Simulation summary

At the r2SCAN level, Ag3BiS4 in C2/m shows a ⟨d⟩ from the S site to its 6 NNs of 2.766 Å.